DFT results

We ran HSE06-D3(BJ)//r2SCAN+rVV10 on the reaction P(SiH3)3(g) + Cl* → P(SiH3)2* + SiH3Cl(g) (exchange with a surface group; the two bonds swap partners) at a surface Si atom on Cl-covered Si(111) (1.15 nm² cell) (remark: its k-points omit Γ, so the gap may be too wide) and found that its slab LUMO energy relative to vacuum after the reaction step (any gaseous product removed) is -4.47 eV. When the etch step (*O)2(*S)SiF + HF(g) + H2O(g) → (*O)2SiF2 + *SH + H2O(g) (HF breaking the Si-S back bond, with H2O as the proton's relay; S in place of one of the site's O neighbours) on (101)-oriented α-cristobalite SiO2 with 4.9 single surface silanol groups per square nanometer (1.63 nm² slab model) is calculated with HSE06-D3(BJ)//r2SCAN+rVV10, the lowest unoccupied energy level of the slab relative to vacuum after the reaction step and removal of any gaseous product is -1.41 eV. We ran HSE06-D3(BJ)//r2SCAN+rVV10 on the etch step (*Ge)3GeH + HF(g) + NH3(g) → (*Ge)3GeF + H2(g) + NH3(g) (HF replacing H, with NH3 as the proton's relay) on Ge(111), with one H on each top Ge atom (1.25 nm² cell) (remark: its k-points omit Γ, so the gap may be too wide) and found that its lowest unoccupied energy level of the slab relative to vacuum after the reaction step and removal of any gaseous product is -3.36 eV.